First-principles data

crystal  symmetry  method  remark  result
tetragonal AgYTe₂(001) grown on monoclinic LaNbO₄(110)  -  r2SCAN+rVV10 with HSE06 band edges  -  valence offset (film less substrate) 1.82 eV; conduction offset (film less substrate) -2.01 eV
Ia-3 La2O3(110) on F-43m ZnSe(110)  -  r2SCAN+rVV10 with HSE06 band edges  -  valence offset (film less substrate) -1.64 eV; conduction offset (film less substrate) 0.928 eV
cubic SrS(100)/tetragonal Ba₃In₂O₆(001) interface  -  r2SCAN+rVV10  -  work of separation 1.32 J/m²; shortest distance across 2.53 Å; interface dipole 1.06 eV
Sn₂CuSc₆  P6̄2m, no. 189  r2SCAN+rVV10  -  magnetic moment 0.51 μB/atom
F-43m GaAs(100) on P4/nmm CaHI(001)  -  r2SCAN+rVV10  -  work of separation 0.315 J/m²; shortest distance across 3.43 Å; interface dipole 0.441 eV
fcc Au(111)/cubic Cs₂TeCl₆(111) interface  -  r2SCAN+rVV10  -  shortest distance across 3.30 Å; interface dipole 0.798 eV
fcc Pt(110)/orthorhombic CaTiO₃(010) interface, fit 4  -  r2SCAN+rVV10  this method failed a lab check: work of separation  work of separation 1.70 J/m²
rutile IrO₂(110)/rock-salt NaI(100) interface  -  r2SCAN+rVV10  -  shortest distance across 2.22 Å; interface dipole 1.85 eV
amorphous ZrO₂–Os₃Al interface  -  r2SCAN  a learned potential made the glass; this method failed a lab check: effective work function on HfO₂  effective work function 4.19 eV
fcc Cu(110)/cubic SrS(100) interface, fit 2  -  r2SCAN+rVV10  -  shortest distance across 2.41 Å; interface dipole 2.05 eV
R-3m BaSiF6(10-10) on Ia-3 Lu2O3(100)  -  r2SCAN+rVV10  -  work of separation 1.20 J/m²; shortest distance across 2.22 Å; interface dipole -1.29 eV
cubic Na₂S(111)/cubic GaP(111)B interface  -  r2SCAN+rVV10  -  work of separation 0.929 J/m²; shortest distance across 2.21 Å; interface dipole -1.93 eV